initially bare α-Al2O3(0001), after adsorbing 10.2 HF per nm², 1.37 nm² cell | r2SCAN+rVV10 (remark: a rebuilt layer, which a real surface needn't reach; from a provisional projection) | ⟨ICOHP⟩ of H–O bonds, added H bound to 1 O: -9.19 eV | mean BO(H–O) by ICOBI, added H bonded to 1 O: 0.75
(0001)-oriented α-quartz SiO2 taken from a bare surface of siloxane bridges to a loading of 3.5 adsorbed HBr per nm², 1.44 nm² cell | r2SCAN+rVV10 (remark: a rebuilt layer, which a real surface needn't reach; from a provisional projection) | ⟨ICOHP⟩ of H–O bonds, added H bound to 1 O: -9.10 eV | mean BO(H–O) by ICOBI, added H bonded to 1 O: 0.77
a rearranged form of bare β-Ga2O3(010), after adsorbing 20.4 H per nm², 1.37 nm² cell | r2SCAN+rVV10 (remark: a rebuilt layer, which a real surface needn't reach; from a provisional projection) | ⟨ICOHP⟩ of H–O bonds, added H bound to 1 O: -9.24 eV | mean BO(H–O) by ICOBI, added H bonded to 1 O: 0.76
HCl/a-HfO2 (coverage 10.0 nm⁻², clean starting surface), 1.20 nm² cell | r2SCAN+rVV10 (remark: a rebuilt layer, which a real surface needn't reach; from a provisional projection; one patch of a glass that a learned potential made) | ⟨ICOHP⟩ of H–O bonds, added H bound to 1 O: -8.96 eV | mean BO(H–O) by ICOBI, added H bonded to 1 O: 0.73